Computed values

## a parallel bilayer of GaS sliding from AbbA BccB to AbbA CaaC stacking, under a vertical pressure of 8 GPa, sites lettered from the bottom, anions in capitals
r²SCAN+rVV10 results
remark: not checked against measurements
lattice constant a (taken from the isolated layer and kept fixed): 3.576 Å
electrostatic potential step change (top − bottom, in vacuum): 74.4 mV
switchable 2D polarization (half the absolute change in out-of-plane dipole moment per unit area): 0.329 pC/m
sliding energy barrier: 70.02 meV per unit cell
interlayer slip barrier per unit interface area: 6.321 meV Å⁻²
monolayer 2D elastic constant C11: 97.3 N/m